Simulation summary

gas-phase dissociative ionization e⁻ + Ga(OH)(Me-amd)2 → Ga(Me-amd)2⁺ + OH + 2 e⁻, Me-amd: N,N'-dimethylacetamidinato; PBE0-D3(BJ)//ωB97X-D3(BJ) (remark: not checked against measurements); thermochemical threshold energy at 0 K: 8.60 eV
reaction [Ce(H2O)8]³⁺ + SO3²⁻ ⇌ [Ce(SO3)(H2O)7]⁺ + H2O in aqueous solution, ligand, in any protonation state: sulfite; LC-ωPBE-D3(BJ)/SMD//B3LYP-D4 with no outer waters (remark: the same calculation in ωB97M-V/SMD missed its lab check; the method's mean absolute error on like measurements is 10.4 log units); log10 of the binding constant at 25 °C: 16.3
Ta4N3 [I4/mmm], Rh migration by the interstitial mechanism, vacancy-ordered rock-salt structure; DFT-r2SCAN; Bader charge of Rh (in the lowest state): -1.43 e; magnetic moment of Rh (in the lowest state): 0 μB; relaxation volume (in the lowest state): 16.1 Å³; shortest Rh-Ta distance (in the lowest state): 2.33 Å
amorphous gallium zinc oxide with an atomic Ga:Zn ratio of 5:1, O atom (bonded to 2 Ga and 1 Zn; 2.66 Å from the defect) at an O vacancy (charge 0; the missing O was bonded to 2 Ga and 1 Zn; nearest metals Ga at 1.2 Å, Ga at 1.6 Å, Zn at 2.5 Å, Ga at 3.1 Å and Ga at 3.3 Å); DFT-r2SCAN (remark: not checked against measurements; a learned potential made the glass; with the core hole its sign may differ); initial-state O 1s binding-energy shift (relative to its element's mean in the defect-free film): -0.18 eV; initial-state O 1s binding-energy shift (relative to the same atom without the defect): -0.18 eV
the gas-phase dissociative ionization e⁻ + SiF2(OSiMe3) → SiF2 + OSiMe3⁺ (rearranged) + 2 e⁻; CCSD(T)//ωB97X-D3(BJ) (remark: not checked against measurements); thermochemical threshold energy at 0 K: 9.77 eV
low-density amorphous InGaZnO4 (5.53 g/cm³), O atom (bonded to 2 In and 1 Ga; 2.40 Å from the defect) at interstitial H (charge +1; as a hydroxyl; nearest metals In at 2.5 Å, In at 2.6 Å, Ga at 2.9 Å, In at 3.2 Å and In at 3.5 Å); LAK on r²SCAN geometries (remark: such values missed their lab check; a learned potential made the glass); quadrupole coupling C_Q of ¹⁷O: 3.82 MHz
freestanding (100)-oriented film of TiO2 in the α-PbO2 structure (Pbcn, 6 cation layers thick), planes indexed using lattice constants 4.5, 5.5, 4.9 Å, after adsorption of 1 HF on each face of the 27 Å² cell; r²SCAN+rVV10 (remark: not checked against measurements; sensitive to the arrangement of H; the k-mesh can miss a band edge); electron affinity (from the bulk band edge, mean of both faces): 5.25 eV
bare p(2x2) Si(100) slab with buckled Si–Si dimers, band of the bend of CH bonded to two C and Hf (mixed with the C-C stretch of CH bonded to two C and Hf; the 3rd highest in wavenumber of 6 such; one mode per cell) at the reacting site after the step HfCp(NMe2)3 → Hf(C5H5)(NMe2)2* + NMe2*, slab model with a cell area of 1.2 nm²; r²SCAN+rVV10 (remark: the product may have lower forms); share of the named motion in the band: 76 %
reaction Hf(CH3O)(MeCp)2(CH3)* → Hf(CH3O)(MeCp)(CH3)* + (MeCp)* on Si-terminated HfSi(210) (axes b < c < a); rev-vdW-DF2 (remark: DFT didn't follow the whole path); Hf-C distance in the transition state (breaking bond): 3.22 Å; magnitude of the transition state's imaginary frequency (rigid slab): 51 cm-1; net Bader charge on the adsorbate in the transition state: -0.47 e; zero-point correction to the forward barrier: -0.16 eV
(0001) surface of β-Si3N4 with NH2 and NH coverages of 6.0 and 6.0 nm⁻², Cl atom (in Cl3H3N2W; bonded to W; one of 3 alike) of the adsorbed product of the step N-WCl4* + N2H4 → N-WCl3(NHNH2)* + HCl (earlier: WCl5 binds at N-H and loses Cl as HCl), coverage 0.67 × 10¹⁴ cm⁻²; HSE06 ΔSCF on r²SCAN+rVV10 geometries (remark: its lab check passed, but had no case like this; the product may have lower forms); core-level Cl 2p3/2 binding energy (from the vacuum level of the adsorbate-free surface, calibrated to one measured line): 202.14 eV
TaBr5* → TaBr4* + Br* step on Si-terminated TaSi2(10-12) at a CH3 precoverage of 6.5 nm⁻², periodic surface cell of 1.53 square nanometres; harmonic transition-state theory on optB88-vdW//rev-vdW-DF2 (remark: the same calculation in rev-vdW-DF2 missed its lab check on clean surfaces' barriers; the surface itself rearranges; the saddle has no imaginary mode on a rigid slab; the layer rearranges into a higher form than its reference, and a lower one may exist; getting through the layer probably has a higher barrier; may be too fast, as any rise to the separated fragments isn't counted); log10 of the forward rate constant in s⁻¹ (200 °C): 4.3; log10 of the forward rate constant in s⁻¹ (300 °C): 5.3; log10 of the forward rate constant in s⁻¹ (400 °C): 6.1
wurtzite gallium mononitride [P6_3mc], B at the Ga position paired with a Ga vacancy, charge -2, C1 symmetry, atom: the defect's B, with 4 N as neighbours; DFT-r2SCAN (remark: the defect has a further local mode, which wasn't calculated); single-atom (Einstein) wavenumber (stiffest axis, with all other atoms held): 687 cm-1; single-atom (Einstein) wavenumber (middle axis, with all other atoms held): 629 cm-1; single-atom (Einstein) wavenumber (softest axis, with all other atoms held): 583 cm-1